Computed values

Calculations on chalcopyrite BeSiP₂ with HSE06+D3 yield a calculated minimum direct band gap of 1.74 eV, a density ρ of 2.57 g/cm³ and an energy relative to competing phases of -150 meV atom⁻¹.
Calculations on YSc₃O₆ (space group Ia3̄) with HSE06 yield a calculated minimum direct band gap of 5.47 eV.
Calculations on KBaAgGeTe₄ (space group I222) with HSE06 yield a calculated minimum direct band gap of 0.66 eV.
With r2SCAN, we obtain for Rb₃TlSn₄O₆ (space group R3) a calculated minimum direct band gap of 1.87 eV.
With HSE06, we obtain for MgNiZrTi₃O₁₀ (space group P2/m) a calculated minimum direct band gap of 3.56 eV, a density ρ of 4.21 g/cm³ and an energy relative to competing phases of 45 meV atom⁻¹.
Calculations on zinc arsenate (space group P2₁/c) with HSE06 yield a calculated minimum direct band gap of 4.54 eV and a calculated E_g (with SOC) of 4.38 eV.
Calculations on SrCaPI (space group R3m) with HSE06+D3 yield a calculated minimum direct band gap of 2.43 eV, a calculated E_g (with SOC) of 2.16 eV, a density ρ of 3.92 g/cm³ and an energy relative to competing phases of 6 meV atom⁻¹.
With HSE06+D3, we obtain for BiAuS₂ (space group Pnma) a calculated minimum direct band gap of 1.73 eV, a density ρ of 8.26 g/cm³ and an energy relative to competing phases of 85 meV atom⁻¹.
With HSE06, we obtain for In₃AsSe₃ (space group Pmm2) a calculated minimum direct band gap of 1.02 eV.
With HSE06, we obtain for NiCrP₂S₆ (space group P2₁) a calculated minimum direct band gap of 1.13 eV.
Calculations on Ra₂GeO₄ (space group Pnma) with HSE06 yield a calculated minimum direct band gap of 5.31 eV.
Calculations on β-gallium oxide (space group C2/m) with HSE06 yield a calculated minimum direct band gap of 4.20 eV and a calculated E_g (with SOC) of 4.18 eV. Experimentally, Ga2O3 (C2/m) has a smallest direct gap of 4.9 eV (β, ARPES) and a band gap of 4.8 eV (approximate).
With HSE06, we obtain for Na₄W₅S₂₀ (space group P1) a calculated minimum direct band gap of 1.99 eV and a calculated E_g (with SOC) of 1.88 eV.
Calculations on SrLaScGeO6 (space group R3) with HSE06 yield a calculated minimum direct band gap of 6.31 eV.
With HSE06, we obtain for MgGa₂Te₄ (space group I4̄) a calculated minimum direct band gap of 2.37 eV and a calculated E_g (with SOC) of 1.96 eV.
With HSE06, we obtain for MgZnGaS₃Cl (space group P2₁/c) a calculated minimum direct band gap of 3.92 eV, a density ρ of 3.06 g/cm³ and an energy relative to competing phases of 33 meV atom⁻¹.